Simulation summary

* SiO2 on the polar faces of GaN, Ga atom (bonded to 2 N at 1.95 to 1.99 Å and 1 O at 2.22 Å; bonded to the added O; 0.6 Å into the GaN from the interface at the Ga face (0001) of GaN) at an N vacancy with added O (charge 0; spin moment 1 μB; 1.4 Å into the GaN from the interface at the Ga face (0001) of GaN) in a stack: hybrid DFT (HSE06) (remark: one small model of the interface) IAO atomic charge of gallium in the electronic ground state 0.70 e
* amorphous HfO<sub>2</sub> film on amorphous InGa<sub>3</sub>Zn<sub>2</sub>O<sub>8</sub>, Ga atom (bonded to 4 O at 1.76 to 1.89 Å; 2.8 Å from the defect's centre; 2.0 Å into the amorphous InGa3Zn2O8 from the interface) at an O vacancy with added F (charge +1; 1.1 Å into the amorphous InGa3Zn2O8 from the interface) in a stack: hybrid DFT (HSE06) (remark: one small model of the interface; includes a wider rearrangement of the stack) IAO atomic charge of gallium in the electronic ground state 1.09 e